Computed values

FeIr$_{4}$Zn (space group P4/mmm, No. 123), (101) face, film thickness 10.5 Å by DFT-HSE06 (remark: not the ground state) -> net magnetic moment 0.55 μB per atom